trigonal CsPdO₆I(112̄0) [P312], 10.3 Å thick by HSE06 hybrid DFT => specific surface energy 0.97 J/m2
orthorhombic Al₂SSe₂(100) [Imm2], 11.4 Å thick by PET-OMAD-S+D3(BJ) (machine-learned potential) => specific surface energy 0.75 J/m2
trigonal Hf₂Ni₃CuAl₂(112̄0) [P3m1], 6.1 Å thick by PET-OMat-S (machine-learned potential) => specific surface energy 1.95 J/m2
tetragonal Pt₅Ag(110) [P4/mmm], 5.9 Å thick by EAM (force field) => specific surface energy 2.00 J/m2
InGa3P3Sb [P3m1], (11-20) surface, 10.1 Å film by r2SCAN meta-GGA => specific surface energy 0.52 J/m2
orthorhombic Mg₂ZnSi(010) [Amm2], 9.7 Å thick by MS-PBEl (remark: doubtful: it includes the strain energy of another functional's geometry) => specific surface energy 0.91 J/m2
tetragonal KNa₂CrO₄(100) [I4̄2m], 8.6 Å thick by HISS (remark: doubtful: it includes the strain energy of another functional's geometry) => specific surface energy 0.50 J/m2
monoclinic LiSbS(100) [P2₁/m], 8.8 Å thick by GGA-PBEsol => specific surface energy 0.30 J/m2
Pb4GeTe5 [R-3m], (11-20) surface, 8.9 Å film by GGA-PBEsol => specific surface energy 0.31 J/m2
tetragonal YbMn₂Ge₂(100) [I4/mmm], 3.9 Å thick by r2SCAN meta-GGA (remark: doubtful: it includes the strain energy of another functional's geometry) => specific surface energy 1.39 J/m2
BaMgAu2Ga [I-4m2], (100) surface, 8.9 Å film by GGA-PBEsol => specific surface energy 0.82 J/m2
Y3CuAl5 [P-62m], (10-10) surface, 18.1 Å film by DFT-LDA (remark: doubtful: it includes the strain energy of another functional's geometry) => specific surface energy 1.48 J/m2